Compound; Space group; Case; Method; Remark; Result
Bi2Zn2Ba2O(10-11) surface; P63/mmc; a half layer of BaZn2 termination above O; r²SCAN+rVV10; -; "outward displacement of the outermost Ba atoms relative to the slab centre -0.29 Å; outward displacement of the outermost Zn atoms relative to the slab centre -0.33 Å"
TaTi3O8(010) surface; P2; 2 O termination above Ti, from the bulk band edges; hybrid DFT (HSE06); -; VBM depth below vacuum 5.00 eV
hexagonal MnNiGe; P63/mmc; (10-10) surface, ending in NiGe over 2 Mn; DFT (r2SCAN); -; "outward displacement of the outermost Ge atoms relative to the slab centre 0.04 Å; outward displacement of the outermost Ni atoms relative to the slab centre -0.05 Å"
columbite Nb2MgO6; -; oxygen monovacancy, Wyckoff 8d, x = 0.08, y = 0.12, z = 0.59; hybrid DFT (HSE06); further charges may be stable; photoluminescence linewidth at room temperature for recombination of a valence-band hole with the defect in charge state +1 0.76 eV